First-principles data

Q: What does r2SCAN meta-GGA give for the F self-interstitial (F_i) in alpha-CaF2 (charge -1) (remark: such values missed their lab check, which had only other elements)?
A: The initial-state F 1s core-level binding energy shift relative to the pristine crystal for an atom 0.0 Å from the defect center is -2.09 eV, the initial-state F 1s core-level binding-energy shift relative to the perfect crystal, averaged over 8 atoms 2.5 Å from the defect center is -0.56 eV, the initial-state Ca 2p core-level binding-energy shift relative to the perfect crystal, averaged over 6 atoms 2.6 Å from the defect center is -0.38 eV and the initial-state F 1s core-level binding energy shift relative to the pristine crystal for an atom 4.5 Å from the defect center is -0.53 eV.